[r²SCAN+rVV10] NaSb₂F₉ (P3c1): formation energy per atom = -2.6 eV/atom